When HgIn4Te2Se [P2/m] is calculated with HSEsol, the calculated band gap is 0.0 eV.